Calculated properties

[HSE06] interstitial H in a-InGaZnO4 cooled at a rate of 3 K ps⁻¹, independent structural model 5 with 168 atoms (remark: a learned potential made the glass; not checked against measurements; the RPA puts such levels lower in energy): position of the (+1/-1) defect level below the bottom of the conduction band (energetically most favourable site for each charge, hydride centres only at -1) = -0.75 eV, Ec − E(+1/-1), lowest-energy site for each charge state = -0.65 eV